According to PET-OMAD-S (machine-learned potential), AgCsC<sub>2</sub> (space group P4<sub>2</sub>/mmc, tetragonal) has a B<sub>0</sub> of 26 GPa.
At the DFT (r2SCAN) level, CdMgRb<sub>2</sub>F<sub>6</sub> (space group Fm-3m, cubic) shows a B<sub>0</sub> of 73 GPa.
According to PET-OMAD-S (machine-learned potential), Sc<sub>5</sub>Sb<sub>4</sub>Se (space group I4/m, tetragonal) has a B<sub>0</sub> of 70 GPa.
At the DFT (r2SCAN) level, AlHgAg<sub>2</sub>Sc<sub>4</sub> (space group R-3m, rhombohedral) shows a B<sub>0</sub> of 87 GPa.
According to DFT (PBEsol), InCd<sub>2</sub>AgS<sub>4</sub> (space group I-42m, tetragonal) has a B<sub>0</sub> of 62 GPa.
According to PET-OMat-S (machine-learned potential), Ru<sub>4</sub>WTi<sub>5</sub> (space group P4/mmm, tetragonal) (constrained to the V<sub>5</sub>WRu<sub>4</sub> lattice) has a B<sub>0</sub> of 280 GPa.
According to PET-OMat-S (machine-learned potential), GaAlBSb3 (space group Cc) (P1 order with 71% unlike pairs) has a B<sub>0</sub> of 57 GPa.
At the hybrid DFT (HSE06) level, ScBiCl<sub>6</sub> (space group R-3, rhombohedral) shows a B<sub>0</sub> of 19 GPa.
According to PET-OMat-S (machine-learned potential), Cu<sub>4</sub>Ca<sub>3</sub>Sr (space group P3m1, trigonal) has a B<sub>0</sub> of 30 GPa.
At the DFT (r2SCAN) level, IrTa (space group Cmcm, orthorhombic) shows a B<sub>0</sub> of 274 GPa.
At the SevenNet-l3i5 (machine-learned potential) level, Cu<sub>4</sub>RuTa (space group F-43m, cubic) shows a B<sub>0</sub> of 254 GPa.
According to DFT (PBEsol), Zn<sub>3</sub>MgSr<sub>4</sub>Ge<sub>4</sub> (space group C2/c, monoclinic) has a B<sub>0</sub> of 47 GPa.
According to SG4, Al<sub>4</sub>GaP<sub>2</sub>As<sub>3</sub> (space group I-4m2, tetragonal) has a B<sub>0</sub> of 78 GPa.
According to rVV10, C<sub>18</sub>H<sub>12</sub>AgS<sub>12</sub> (space group P-1, triclinic) has a B<sub>0</sub> of 19 GPa.
At the WC level, BiNa<sub>2</sub>Rb (space group Pmmn, orthorhombic) shows a B<sub>0</sub> of 12 GPa.
According to DFT (PBEsol), InKF<sub>3</sub> (space group R3, rhombohedral) has a B<sub>0</sub> of 28 GPa.
At the PET-OMat-S+D3(BJ) (machine-learned potential) level, Ga5NPAs3 (space group Cm) shows a B<sub>0</sub> of 80 GPa.
According to DFT (PBEsol), Cs<sub>2</sub>GeClBr<sub>3</sub> (space group Immm, orthorhombic) has a B<sub>0</sub> of 19 GPa.
At the DFT (PBEsol) level, Sn<sub>2</sub>Ba<sub>7</sub>Li<sub>2</sub>P<sub>12</sub>O<sub>40</sub> (space group P-1, triclinic) shows a B<sub>0</sub> of 30 GPa.
According to BEEF-vdW, Ga<sub>4</sub>P<sub>3</sub>N (space group Pm-3m, cubic) has a B<sub>0</sub> of 91 GPa.
At the DFT (PBEsol) level, V<sub>3</sub>Hf<sub>3</sub>GeSi<sub>2</sub> (space group P-62m, hexagonal) shows a B<sub>0</sub> of 170 GPa.
At the MACE-MPA-0 (machine-learned potential) level, CaMg2Hf9P3 (space group P-3m1) shows a B<sub>0</sub> of 105 GPa.
At the PET-OMAD-S (machine-learned potential) level, Cd<sub>2</sub>Ba (space group Cmmm, orthorhombic) (constrained to the BaAg<sub>2</sub> lattice) shows a B<sub>0</sub> of 35 GPa.
According to DFT (PBEsol), NpSbSe (space group P4/nmm, tetragonal) has a B<sub>0</sub> of 79 GPa.
According to MACE-MPA-0 (machine-learned potential), Rh<sub>2</sub>CuTe<sub>4</sub> (space group Fd-3m, cubic) has a B<sub>0</sub> of 79 GPa.
At the SevenNet-l3i5 (machine-learned potential) level, cubic K<sub>2</sub>GeF<sub>6</sub> shows a B<sub>0</sub> of 18 GPa.
At the DFT (PBEsol) level, YCuGeS3 (space group P21/m) (on the lattice of YCuSnS3) shows a B<sub>0</sub> of 38 GPa.
According to PET-MAD-S 1.6 (machine-learned potential), In<sub>2</sub>Pd<sub>6</sub>Sc (space group P-62m, hexagonal) has a B<sub>0</sub> of 118 GPa.
According to PET-OMat-S+D3(BJ) (machine-learned potential), KCsS (space group Pnma, orthorhombic) (constrained to the RbKS lattice) has a B<sub>0</sub> of 27 GPa.
According to SevenNet-0 (machine-learned potential), ScZr<sub>2</sub>N (space group P6<sub>3</sub>/mmc, hexagonal) has a B<sub>0</sub> of 94 GPa.
At the MACE-MPA-0 (machine-learned potential) level, BiSnCu<sub>2</sub>In (space group C2/m, monoclinic) shows a B<sub>0</sub> of 44 GPa.
According to SevenNet-0 (machine-learned potential), Sn<sub>7</sub>S<sub>3</sub>SeTe<sub>3</sub> (space group R3m, rhombohedral) has a B<sub>0</sub> of 33 GPa.